| Compound | Symmetry | Case | Functional | Result |
|---|---|---|---|---|
| U8CuSb8Te7 | I4mm | - | r²SCAN+rVV10 | ρ 9.30 g/cm³; energy relative to competing phases 104 meV per atom; cohesive energy per atom 4.60 eV atom⁻¹; DOS(EF) 0.47 per eV per atom |
| tetragonal Sr2As | No. 139 | - | r²SCAN | B0 33 GPa |
| trigonal Sn2CuCoSc2 | No. 156 | - | LDA | total magnetic moment per atom 0.00 μB/atom |
| Er2B4C | Immm | - | r²SCAN | ρ 8.21 g/cm³; energy relative to competing phases -15 meV per atom; DOS(EF) 0.20 per eV per atom |
| WReB | Fmmm | - | r²SCAN | ρ 17.74 g/cm³; energy relative to competing phases 50 meV per atom; DOS(EF) 0.55 per eV per atom |
| tetragonal ThLa4N5 | No. 87 | spin-restricted | r²SCAN | volume per atom 18.3 Å³/atom |
| orthorhombic CuYSrS3(101) surface | No. 62 | - | r²SCAN | surface energy 0.64 J/m^2 |
| Sr17Cu18CdP18 | P-3m1 | (01-11) surface | r²SCAN | surface energy 0.93 J/m^2 |
| orthorhombic PtGe2 | No. 58 | - | r²SCAN+rVV10 | total magnetic moment per atom 0.00 μB/atom |
| hexagonal MoSe2(0001) surface | No. 194 | - | HSE06, as a correction to r²SCAN+rVV10 | ionisation potential at the HSE06 level 5.15 eV; E_vac − EC (HSE06) 4.03 eV |
| monoclinic Zn2CdTe3 | No. 9 | - | HSEsol | volume per atom 29.8 Å³/atom |
| K2SnS2 | P21/c | - | r²SCAN+rVV10 | B0 14 GPa |